First-principles data

[sX-LDA] Fr4RbBr5 (space group Immm), (010) surface, 14.5 Å film: calculated minimum direct band gap = 4.473 eV